crystal & system & theory & remark & result \\
\hline
P diffusion along the (11$\bar{2}$1)[1$\bar{1}$00] symmetric tilt grain boundary in hcp Ru & - & DFT (PBEsol) & the same calculation in r2SCAN missed its lab check & E$_a$ along [1$\bar{1}$00], with any defect formation energy included 3.20 eV; E$_a$ along [11$\bar{2}$$\bar{6}$], with any defect formation energy included 3.35 eV; activation energy in the easiest direction minus the bulk value -0.76 eV; lowest grain-boundary diffusion activation energy relative to bulk, including the segregation energy -1.91 eV \\
S hopping along the Ir/TiN coincidence interface (Ir(111) ∥ TiN(111), Ti-terminated) & 16:13 supercell match, relative rotation 13.9°, with the strain (0.8% and 0.8%) applied to TiN & RPBE & the same calculation in r2SCAN missed its lab check; an idealized interface & E$_a$ along [$\bar{1}$01], with any defect formation energy included 3.08 eV; E$_a$ along [1$\bar{2}$1], with any defect formation energy included 3.08 eV; activation energy in the easiest direction minus the bulk value 0.46 eV; lowest grain-boundary diffusion activation energy relative to bulk, including the segregation energy -0.68 eV \\
grain boundary diffusion of Ta along the Σ5 (310)[001] symmetric tilt grain boundary in fcc Rh & - & DFT (PBEsol) & the same calculation in r2SCAN missed its lab check & E$_a$ along [001], with any defect formation energy included 1.74 eV; E$_a$ along [1$\bar{3}$0], with any defect formation energy included 1.92 eV; activation energy in the easiest direction minus the bulk value -2.31 eV; lowest grain-boundary diffusion activation energy relative to bulk, including the segregation energy -2.53 eV \\
grain-boundary diffusion of Co along the Σ11 (113)[1$\bar{1}$0] symmetric tilt boundary of fcc Cu & - & DFT (PBEsol) & the same calculation in r2SCAN missed its lab check & E$_a$ along [1$\bar{1}$0], with any defect formation energy included 1.64 eV; E$_a$ along [33$\bar{2}$], with any defect formation energy included 2.02 eV; activation energy in the easiest direction minus the bulk value -0.72 eV; lowest grain-boundary diffusion activation energy relative to bulk, including the segregation energy -0.70 eV \\
B diffusion in Mo (bulk) & - & DFT (PBEsol) & the same calculation in r2SCAN missed its lab check & Q (formation + migration) 1.24 eV \\
Cu hopping along the Rh/TiN coincidence interface (Rh(111) ∥ TiN(111), Ti-terminated) & 16:13 supercell match, relative rotation 13.9°, with the strain (-0.4% and -0.4%) applied to TiN & RPBE & the same calculation in r2SCAN missed its lab check; an idealized interface; metastable, as the host can rebuild around the defect & E$_a$ along [$\bar{1}$01], with any defect formation energy included 3.05 eV; E$_a$ along [1$\bar{2}$1], with any defect formation energy included 3.05 eV; activation energy in the easiest direction minus the bulk value -0.16 eV; lowest grain-boundary diffusion activation energy relative to bulk, including the segregation energy -0.34 eV \\